crystal	case	method	remark	electronic energy change of the reaction, ΔE [eV]	Δ$_{r}$G at 200 °C, p$_{i}$ = 1 bar for every gas [eV]	Δ$_{r}$G at 300 °C, p$_{i}$ = 1 bar for every gas [eV]	Δ$_{r}$G at 400 °C, p$_{i}$ = 1 bar for every gas [eV]
reaction Zr(CH3O)(MeCp)2(CH3)(g) + 2 SiH4(g) → ZrSi2(s) + 2 cyclo[C(CH2)CHCHCHCH](g) + 1/2 C2H2(g) + CO(g) + 15/2 H2(g)	-	r2SCAN+rVV10//rev-vdW-DF2	this method missed its lab check, putting depositions too far uphill	8.09	2.22	1.21	0.19
reaction 1/2 [Cu(Me-amd)]2(g) + [Al(CH3)2Cl]2(g) → Cu(s) + Al(Me-amd)Cl2(g) + Al(CH3)3(g) + CH3(g)	Me-amd: N,N'-dimethylacetamidinate	r2SCAN+rVV10//rev-vdW-DF2	this method missed its lab check, putting depositions too far uphill	0.88	-0.53	-0.79	-1.06
reaction 3 Al(C2H5)3(g) + 2 Ni(CO)4(g) → Ni2Al3(s) + 9 C2H4(g) + 8 CO(g) + 9/2 H2(g)	-	rev-vdW-DF2	this method missed its lab check, putting depositions too far uphill	10.54	-1.31	-3.44	-5.54
reaction W(CO)6(g) + 2 (CH3)2NNH2(g) → W(s) + 3 CH3NCH2(g) + 3 CO2(g) + HCN(g)	-	rev-vdW-DF2	this method missed its lab check, putting depositions too far uphill	0.15	-2.78	-3.33	-3.87
reaction Co(acac)2(g) + 2 SiH4(g) → CoSi2(s) + 6/5 CH2CCCCH2(g) + 4 CO(g) + 43/5 H2(g)	acac: acetylacetonate	rev-vdW-DF2	this method missed its lab check, putting depositions too far uphill	8.81	0.22	-1.26	-2.76
reaction Ni(CH2CHCH2)Cp(g) + 2 Al(CH3)3(g) → NiAl(s) + 1/8 Al(CH3)2Cp(g) + 7/8 Al(CH2CHCH2)(CH3)2(g) + CpH(g) + 15/8 C2H4(g) + 7/4 H2(g)	-	RPBE//rev-vdW-DF2	this method missed its lab check, putting depositions too far uphill	0.32	-1.22	-1.48	-1.75
the reaction 5 TiCl4(g) + 3 SiCl4(g) + 16 H2(g) → Ti5Si3(s) + 32 HCl(g)	-	r2SCAN+rVV10//rev-vdW-DF2	this method missed its lab check, putting depositions too far uphill	28.00	22.19	20.95	19.73
reaction Ni(EtCp)2(g) + 5/2 (CH3)3CNH2(g) → Ni(s) + 43/4 C2H4(g) + 5/2 HCN(g)	-	rev-vdW-DF2	this method missed its lab check, putting depositions too far uphill	11.72	3.14	1.57	0.01
reaction NiCp(NO)(g) + SiH4(g) → NiSi(s) + 4/5 CpH(g) + CO(g) + 3/5 H2(g) + NH3(g)	-	r2SCAN+rVV10//rev-vdW-DF2	this method missed its lab check, putting depositions too far uphill	-3.06	-3.89	-4.08	-4.28
gas–solid reaction TiI4(g) + Si2Cl6(g) + 5 H2(g) -> TiSi2(s) + 6 HCl(g) + 4 HI(g)	-	RPBE//rev-vdW-DF2	this method missed its lab check, putting depositions too far uphill	6.82	4.55	4.11	3.67
reaction HfCpCl3(g) + (CH3)3CNH2(g) → HfN(s) + CH3C(CH2)CH3(g) + 5/2 C2H2(g) + 3 HCl(g)	-	optB88-vdW//rev-vdW-DF2	this method missed its lab check, putting depositions too far uphill	8.60	4.78	4.11	3.44
the reaction Co(EtCp)2(g) + 28 N2O(g) → Co(s) + 14 CO2(g) + 9 H2(g) + 28 N2(g)	-	r2SCAN+rVV10//rev-vdW-DF2	this method missed its lab check, putting depositions too far uphill	-64.89	-82.31	-85.35	-88.46
reaction MoO2(acac)2(g) + 7 CH3OH(g) → Mo(s) + 13/2 CO2(g) + 21/2 CH4(g)	acac: acetylacetonate	rev-vdW-DF2	this method missed its lab check, putting depositions too far uphill	-5.60	-11.62	-12.71	-13.79
the reaction Pt(CH2CHCH2)2(g) → Pt(s) + 2 CH2CCH2(g) + H2(g)	-	RPBE//rev-vdW-DF2	this method missed its lab check, putting depositions too far uphill	1.91	0.09	-0.22	-0.53
reaction 5 Al(CH3CH(CH2)CH3)3(g) + Ni(tmeda)Cl2(g) → NiAl3(s) + 2 AlCl(g) + 11 CH3C(CH2)CH3(g) + 6 CH3CCH(g) + C2H2(g) + 2 HCN(g) + 35/2 H2(g)	tmeda: tetramethylethylenediamine	r2SCAN+rVV10//rev-vdW-DF2	this method missed its lab check, putting depositions too far uphill	35.65	7.14	2.24	-2.69
reaction of MoF$_{6}$(g) with 7/2 SiH$_{2}$I$_{2}$(g) to give MoSi$_{2}$(s), 3/2 SiF$_{4}$(g) and 7 HI(g)	-	r2SCAN+rVV10//rev-vdW-DF2	this method missed its lab check, putting depositions too far uphill	-3.69	-6.09	-6.53	-6.97
reaction Ir(acac)3(g) + 11 HCOOH(g) → Ir(s) + 2 CO2(g) + 24 CO(g) + 43/2 H2(g)	acac: acetylacetonate	r2SCAN+rVV10//rev-vdW-DF2	this method missed its lab check, putting depositions too far uphill	34.23	5.00	0.10	-4.83
reaction Ti(N(CH3)2)2Cl2(g) + 3/2 [AlI3]2(g) + 9/2 H2(g) → TiAl(s) + 2 AlCl(g) + HN(CH3)2(g) + CH3NCH2(g) + 9 HI(g)	-	optB88-vdW//rev-vdW-DF2	this method missed its lab check, putting depositions too far uphill	15.17	10.38	9.48	8.60
reaction Ru(hfac)2(CO)2(g) + 5/2 CH3OH(g) + 6 O2(g) → Ru(s) + 6 CO2(g) + 17/2 CO(g) + 12 HF(g)	hfac: hexafluoroacetylacetonate	RPBE//rev-vdW-DF2	this method missed its lab check, putting depositions too far uphill	-23.06	-36.22	-38.75	-41.28
reaction 5 Ni(dmap)2(g) + 3 AlI3(g) → Ni5Al3(s) + 5 Hdmap(g) + 5 CH3N(CH3)CH2C(CH3)O(g) + 9/2 I2(g)	Hdmap: 1-dimethylamino-2-propanol, dmap: 1-dimethylamino-2-propoxide	r2SCAN+rVV10//rev-vdW-DF2	this method missed its lab check, putting depositions too far uphill	6.37	-0.53	-1.88	-3.20